When the homogeneous gas-phase silylation step WO₂Cl₂ + SiH₄ → WO₂(SiH₃)Cl + HCl is calculated with CCSD(T)//ωB97X-D3(BJ) (remark: not checked against measurements), the ΔHr(T = 298 K) is 112.9 kJ/mol.
When the reaction Al(N(CH3)2)2(acac)* → Al(N(CH3)2)2* + acac* on Al/Sc-terminated Al3Sc(111) (acac: acetylacetonate) is calculated with harmonic transition-state theory on r2SCAN+rVV10//rev-vdW-DF2 (remark: the same calculation in rev-vdW-DF2 missed its lab check on barriers; DFT didn't follow the whole path), the 200 °C forward rate constant, log10(k/s⁻¹) is 2.8, the 300 °C forward rate constant, log10(k/s⁻¹) is 4.6, the 400 °C forward rate constant, log10(k/s⁻¹) is 5.9, the log10 of the reverse reaction rate per site in s⁻¹ at unit coverages and 300 °C is 4.0 and the log10 of the reactive sticking probability at 300 °C is 0.0.
We ran LDA on wurtzite Al0.75Sc0.25N with Ca on 6.25% of the cation sites and compensating vacancies on 2.08% of the N sites (stress-free, one quasi-random Al33Sc12Ca3N47 cell) (remark: the same calculation in r2SCAN+rVV10 missed its lab check) and found that its thickness coupling coefficient kt² is 21.5 %.
We ran optB88-vdW//r2SCAN+rVV10 on an inhibitor layer of 1,3-dimethylimidazol-2-ylidene (bound by IMe + H* → C5H9N2*) on methylated amorphous SiO₂ as a model for SiOCH, with 2.8 Si–CH₃ nm⁻² and 1.4 OH nm⁻² (1.45 nm² cell) (remark: r2SCAN+rVV10 missed its lab check on layers' densities and losses; one more molecule would fit; one patch of a glass that a learned potential made; the slab may have a lower form; this layer may not form) and found that its differential reaction energy per molecule between coverages of 0 and 0.7 nm⁻² is -1.96 eV and its differential reaction energy per molecule between coverages of 0.7 and 1.4 nm⁻² is -0.99 eV.
When an In atom (neighbours O at 2.12, 2.13 and 2.14 Å; nearest metal In at 3.14 Å; 1.74 Å from the defect) with the most spin in its sphere at an O vacancy (charge +1; the missing O was bonded to 1 In and 2 Ga; nearest metals In at 1.7 Å, Ga at 2.0 Å, Ga at 2.0 Å, Ga at 3.6 Å and Ga at 3.8 Å) in amorphous multicomponent oxide with In, Ga and Zn cations in a mole ratio of 1:2:1 is calculated with HSE06 on r2SCAN geometries (remark: a learned potential made the glass; this form is never the stable one in HSE06), the s-orbital spin population in the atom's PAW sphere is 0.215 electrons, the p-projected spin density integrated over the atomic PAW sphere is 0.097 electrons and the d component of the site-projected spin magnetisation (PAW sphere) is 0.000 electrons.
We ran r2SCAN on wurtzite Al0.67Sc0.33N with O on 12.5% of the anion sites and compensating vacancies on 4.17% of the cation sites (stress-free, one quasi-random Al30Sc16N42O6 cell) and found that its stiffened longitudinal acoustic velocity along c is 8.52 km/s.
When the gas-phase dissociative electron attachment e⁻ + SiH(OEt) → SiH + OEt⁻ is calculated with PBE0-D3(BJ)//ωB97X-D3(BJ) (remark: not checked against measurements), the thermodynamic threshold energy at 0 K is 2.94 eV.
When zirconium-doped rocksalt Al₀.₇₅Sc₀.₂₅N, dopant site fraction 18.8%, compensating cation-vacancy site fraction 6.25% (stress-free, one quasi-random Al24Sc12Zr9N48 cell) is calculated with HSE06 on r2SCAN+rVV10 geometries (remark: the same calculation in r2SCAN+rVV10 missed its lab check), the energy relative to the wurtzite-type (B4) structure is 27.9 meV per formula unit.
When the gas-phase reaction WOCl4(PMe3) → WOCl4 + PMe3 is calculated with ωB97M-V//PBE0-D3(BJ) (remark: this method missed its lab check), the reaction enthalpy for bond cleavage at 298 K is 99.3 kJ/mol, the reaction free energy at 298 K and 1 bar is 51 kJ/mol, the reaction free energy at 500 K and 1 bar is 17 kJ/mol and the reaction free energy at 700 K and 1 bar is -17 kJ/mol.
When the reaction Hf(py)* + pyridine(g) → Hf(py)2* (py = pyridine) at a top Hf atom (originally bonded to 5 F and 1 O) on amorphous HfO2 with 6.7 F per nm² (1.19 nm² cell) is calculated with rev-vdW-DF2//r2SCAN+rVV10 (remark: not checked against measurements; a state may be metastable; one patch of a glass that a learned potential made; the surface is metastable, as it has a lower form), the ligand uptake energy (negative = exothermic) is -1.10 eV.
We ran r2SCAN with a full core hole on the O atom (of those within 4 Å) whose 1s level changes most at an O vacancy (charge +2) in amorphous InGaZnO4 of low density (5.24 g/cm³) (remark: such values missed their lab check; a learned potential made the glass; most sites include a lasting rearrangement of the glass) and found that its O K-edge absorption centroid shift relative to the same atom without the defect, averaged over 16 sites is -0.14 eV, its O K-edge XAS center-of-mass shift relative to the same atom with no defect (bottom of the range over 16 sites) is -0.55 eV, its O K-edge XAS center-of-mass shift relative to the same atom with no defect (top of the range over 16 sites) is 0.16 eV and its standard deviation (1σ) of the O K-edge absorption centroid shift over 16 sites is 0.21 eV.
When a C atom (in C8H11O2Si; bonded to 3 H and O; one of 2 alike) of the adsorbed product of the step O-H* + SiPh(OMe)3 → O-SiPh(OMe)2* + MeOH on α-Al₂O₃ (0001) (hydroxylated, bridging OH: 15.3 nm⁻²) (coverage 0.73 per nm²) is calculated with r2SCAN+rVV10 (remark: the product may have lower forms), the r(C-H) is 1.09 Å, the r(C-O) is 1.42 Å and the height z (z = 0 at the top heavy atom of the adsorbate-free surface) is 2.8 Å.
When the aqueous conversion of [ZnF3(OH)(H2O)]²⁻ (trigonal bipyramidal, singlet) to [ZnF3(OH)]²⁻ (tetrahedral, singlet) (balanced by liquid water) is calculated with ωB97M-V/SMD//B3LYP-D4 with 12 explicit outer waters and a learned potential's vibrations (remark: not checked against measurements; unsure by about 10 kJ/mol), the standard free energy change ΔG° at 25 °C is 22.0 kJ/mol.
When the etch step (*Si)3Si• + HBr(g) → (*Si)3SiBr + H(g) (the dangling bond taking Br from HBr) on Si(111), with one F on each top Si atom (1.15 nm² cell) is calculated with transition-state theory on RPBE//r2SCAN+rVV10 (remark: r2SCAN+rVV10 missed its lab check on barriers; semilocal DFT tends to lower or remove radicals' barriers), the log10 r (r in s⁻¹ per free site) from the gas phase at 1 Torr, 25 °C is -7.4, the log10 r (r in s⁻¹ per free site) from the gas phase at 1 Torr, 250 °C is -2.5 and the log10 r (r in s⁻¹ per free site) from the gas phase at 1 Torr, 600 °C is 0.4.
We ran r2SCAN+rVV10 on In/Nb-codoped ZrO₂ in the antipolar Pbca phase, 3.12 cation% In and 3.12 cation% Nb (stress-free, one quasi-random Zr30InNbO64 cell) and found that its cell volume normalized per cation site is 33.58 Å^3.
We ran HSE06 on fluorine substituting for oxygen in amorphous indium gallium zinc oxide (In:Ga:Zn = 5:1:3) (at an O site originally bonded to In at 2.07 Å, Zn at 2.15 Å, In at 2.23 Å, In at 2.34 Å, Fermi level at the conduction band minimum, against ½F2 and ½O2) (remark: a learned potential made the glass; not checked against measurements; one site in one model; may include the glass's own relaxation) and found that its E_f (q = +1) is -1.78 eV.
We ran PBEsol on substitutional Sb on the Ni site in B2 AlNi (remark: not checked against measurements) and found that its formation energy change ΔE_form for a -1.5% hydrostatic change in cell volume is 263 meV, its formation energy change ΔE_form for a +1.5% hydrostatic change in cell volume is -256 meV, its strain-induced change in formation energy, (001) biaxial strain of -2% is 232 meV, its strain-induced change in formation energy, (001) biaxial strain of +2% is -258 meV, its ΔE^f (σ ∥ [100], ε = -1%) is 33 meV and its ΔE^f (σ ∥ [100], ε = +1%) is -38 meV.
We ran LAK with a full core hole on r2SCAN geometries on an O atom (neighbours Ga at 1.99 Å (which has 5 O), In at 2.11 Å (6 O), In at 2.15 Å (6 O), In at 2.24 Å (6 O)) in amorphous multicomponent oxide with In, Ga and Zn cations in a mole ratio of 3:1:1 (defect-free, quenched sample 4, 1 eV broadening, energy scale calibrated to ZnO's measured peak) (remark: such values missed their lab check; a learned potential made the glass) and found that its X-ray absorption onset E_onset at the O K edge (0.25 Mb criterion) is 532.46 eV, its centroid energy of the O K-edge absorption spectrum between 528 and 548 eV is 538.46 eV, its energy position of peak 1 of 2 in the O K-edge X-ray absorption near-edge structure is 534.5 eV and its energy position of oxygen K-edge XANES peak 2 of 2 is 538.7 eV.
We ran r2SCAN+rVV10 on Ga-doped m-ZrO₂ (P21/c), 6.25 cat% Ga, with 1.56% compensating O vacancies (clamped to the polar phase's (111) plane at +1% biaxial strain, in its own lowest orientation, one quasi-random Zr30Ga2O63 cell) (remark: not checked against measurements) and found that its εr^S (static, mean) is 22.1, its clamped out-of-plane static dielectric constant, long axis tilted ~55° and 2-fold axis ~55° from the film normal, the normal lying within the obtuse angle is 23.1, its mean optical dielectric constant is 5.00, its smallest principal component of the clamped static dielectric tensor is 20.8, its intermediate principal clamped static permittivity ε^S is 21.5 and its highest principal static relative permittivity at constant strain is 24.0.
We ran PBE0-D3(BJ)//ωB97X-D3(BJ) on the gas-phase dissociative ionization e⁻ + V(OiPr)3 → V(OiPr)2⁺ + OiPr + 2 e⁻ (remark: not checked against measurements) and found that its thermodynamic threshold energy at 0 K is 10.25 eV.
We ran HISS on V_O defect in amorphous In-Zn oxide, In/Zn = 2/1 (168-atom sample no. 2, Fermi level at the conduction band minimum, against ½O2) (remark: a learned potential made the glass; not checked against measurements) and found that its minimum formation energy among the sites for charge +2 is 1.81 eV and its minimum formation energy among the sites for charge 0 is 2.97 eV.
We ran PBEsol on Pd at the Mo(001)/TiN(001) coincidence interface (one solute atom per 0.79 nm², matched at 8:9 surface cells, rotated by 45°, TiN strained by -0.7% and -0.7%) (remark: the same calculation in r2SCAN missed its lab check; an idealized interface, with no sites tried inside the TiN) and found that its solute-induced change in the work of separation per solute atom in the Rice-Wang model, solute on the TiN side after fracture (negative = embrittling) is 3.45 eV.
We ran harmonic transition-state theory on rev-vdW-DF2 on the reaction Al(acac)* → Al* + acac* on Ru(10-11) (acac: acetylacetonate) (remark: this method missed its lab check on barriers; the barrier may be too low, as DFT didn't follow the whole path) and found that its 200 °C forward rate constant, log10(k/s⁻¹) is -0.7, its 300 °C forward rate constant, log10(k/s⁻¹) is 1.8, its 400 °C forward rate constant, log10(k/s⁻¹) is 3.5 and its log10 of the reverse reaction rate per site in s⁻¹ at unit coverages and 300 °C is 2.6.
When the reaction Hf-N + H2O → Hf-OH + H-N of one molecule with one Hf-N bond in amorphous Hf2Si2O5N2 (at one 2.17 Å bond picked as typical, with the attacked Hf bonded to 3 N and 5 O, and the leaving N to 1 Si and 3 Hf at angles of 90°, 109° and 125° to the bond, with the molecule beside it, before it reacts) is calculated with r2SCAN+rVV10 (remark: a learned potential made the glass; other bonds change too), the Hf(attacked)–N(leaving) distance is 2.21 Å, the Hf(attacked)–O(molecule) distance is 2.42 Å, the O(molecule)–H(transferred) distance is 1.06 Å and the internuclear distance r from the migrating H to the leaving-group N is 2.87 Å.
When the dissociation of adsorbed SiH₃SiH₂SiH₂ into adsorbed SiH₃SiH₂ and SiH₂ on the Si-terminated NiSi₂(111) surface is calculated with rev-vdW-DF2 (remark: this method missed its lab check), the activation energy from the adsorbed reactant is 0.68 eV.
When H₂ on (2×1) Si₀.₅Ge₀.₅(100) with the dimer dangling bonds saturated by hydrogen, one H per dimer atom (coverage 0.82 per nm², intact) is calculated with r2SCAN+rVV10 (remark: has an imaginary mode, so may not be a minimum; one random arrangement of the alloy), the deformation energy of the substrate is 0.00 eV, the deformation energy of the adsorbate is 0.00 eV, the interaction energy of the deformed adsorbate and surface is -0.05 eV, the change in nonlocal dispersion energy on adsorption is -0.05 eV, the adsorption-induced change in zero-point energy is 0.02 eV and the highest harmonic wavenumber of the adsorbate is 4388 cm^-1.
We ran r2SCAN on the symmetric tilt grain boundary in hcp Re with tilt axis [1-100] and grain boundary plane (11-22) (remark: this method missed its lab check) and found that its grain boundary formation energy is 0.581 J/m² and its ΔV/A is 0.09 Å.
When AlI adsorbed on Mo(111) is calculated with r2SCAN+rVV10//rev-vdW-DF2 (remark: the same calculation in rev-vdW-DF2 missed its lab check on binding energies), the ΔG_ads (harmonic approximation, 200 °C, 10 Pa) is -3.22 eV, the ΔG_ads (harmonic approximation, 300 °C, 10 Pa) is -2.97 eV and the ΔG_ads (harmonic approximation, 400 °C, 10 Pa) is -2.72 eV.
We ran B2GP-PLYP-D3(BJ)//ωB97X-D3(BJ) on gaseous SeCl(NHMe) (name: chloro(methylamido)selenium) (remark: not checked against measurements) and found that its vertical ionisation energy (VIE) is 8.87 eV, its adiabatic ionization energy (AIE) is 8.39 eV, its adiabatic electron affinity for forming the anion as weakly bound fragments is 1.86 eV and its anion VDE (anion is a weakly bound complex of fragments) is 4.15 eV.
When hydrogen loss from adsorbed CH₂CH (CH₂CH* → C₂H₂* + H*) on the Ni/Si-terminated NiSi(010) slab with bulk axes b < a < c is calculated with harmonic transition-state theory on rev-vdW-DF2 (remark: this method missed its lab check on barriers), the 200 °C forward rate constant, log10(k/s⁻¹) is 6.1, the 300 °C forward rate constant, log10(k/s⁻¹) is 7.3, the 400 °C forward rate constant, log10(k/s⁻¹) is 8.2 and the log10 of the reverse reaction rate per site in s⁻¹ at unit coverages and 300 °C is 6.3.
We ran HSE06 on r2SCAN geometries on an O atom (bonded to 1 In and 3 Zn; to 1 In and 2 Zn without the defect; 3.92 Å from the defect) at interstitial H (charge -1; as a hydroxyl; nearest metals In at 2.5 Å, In at 2.6 Å, Zn at 2.6 Å, Zn at 2.7 Å and In at 2.9 Å) in amorphous multicomponent oxide with In, Ga and Zn cations in a mole ratio of 5:1:6 (remark: such values missed their lab check; a learned potential made the glass; it may ionize in a larger cell; metals trap two of the electrons, and in HSE06 such forms are almost never as stable as charge +1; includes a lasting rearrangement of the glass) and found that its ¹⁷O NMR quadrupolar coupling parameter C_Q is -2.93 MHz.
When the isolated neutral Ne–Zn diatomic system (lowest electronic state found, head-on collision, by centre-of-mass energy) is calculated with scalar-relativistic MP2 (remark: not checked against measurements), the minimum approach distance at an energy of 1 eV is 2.009 Å, the minimum approach distance at an energy of 3 eV is 1.652 Å, the minimum approach distance at an energy of 10 eV is 1.335 Å, the minimum approach distance at an energy of 30 eV is 1.095 Å, the minimum approach distance at an energy of 100 eV is 0.853 Å and the minimum approach distance at an energy of 300 eV is 0.623 Å.